Computed values

Sn<sub>2</sub>Nb<sub>2</sub>O<sub>7</sub> (tin niobium oxide) (space group P2/c) was studied in r2SCAN, where its bulk modulus equals 32 GPa.
Within PBEsol, ScMgZrNb<sub>2</sub>Al<sub>5</sub> (space group R-3m) is found to have a formation energy of -0.3 eV/atom.
Within r2SCAN, from the Fermi surface, Zr<sub>6</sub>Ni<sub>16</sub>Si<sub>7</sub> (zirconium nickel silicide) (space group Fm-3m) is found to have a mean plasma frequency of 1.93 eV.
Within r2SCAN, AgPb<sub>2</sub>Nb<sub>3</sub>O<sub>10</sub> (silver lead niobium oxide) (space group P3m1) is found to have a formation energy of -2.3 eV/atom.
NaTaNb<sub>12</sub>O<sub>33</sub> (sodium tantalum niobium oxide) (space group Amm2) was studied in HSE06, where its calculated least direct gap equals 3.30 eV.
Within HSE06, Y2PtTe2 (space group P-3m1) is found to have a calculated least direct gap of 1.20 eV and a calculated band gap with spin-orbit coupling of 0.00 eV.
Cu<sub>4</sub>O<sub>3</sub>(O<sub>2</sub>) (space group C2) was studied in r2SCAN+U+rVV10, where its volume equals 10 Å³/atom.
Ba<sub>3</sub>Nb<sub>4</sub>O<sub>13</sub> (barium niobium oxide) (space group P4/mmm) was studied in r2SCAN, where its formation energy equals -3.0 eV/atom.